SrH2S2, sheet, bilayer, 0° twist, H atop Sr by r²SCAN+rVV10 => valence band maximum below the vacuum level 5.5 eV
SiS2, sheet by r²SCAN+D4 => valence band maximum below the vacuum level 6.7 eV
Ag2BrI, sheet, two layers, turned 180°, I over Br by r²SCAN+D3(BJ) (remark: doubtful) => valence band maximum below the vacuum level 6.3 eV
VSe2H, sheet, two layers, parallel, Se over V by r²SCAN+D3(BJ) => valence band maximum below the vacuum level 5.7 eV
boron monoselenide (BSe), sheet by MS-B86bl => valence band maximum below the vacuum level 5.7 eV
Te2Se, sheet by r²SCAN+D3(BJ) (remark: doubtful) => valence band maximum below the vacuum level 5.8 eV
silicon phosphide (SiP), sheet by HSEsol => valence band maximum below the vacuum level 6.5 eV
LaFI2, sheet, two layers, parallel, I over I by HSE06+D3 => valence band maximum below the vacuum level 7.2 eV